Simulation summary

Formula & Symmetry & Case & Theory & Ionization potential (IP) [eV] \\
\hline
AgZnGaS3 & Cm & (010) surface, 3.8 Å film & HSE06 & 6.5 \\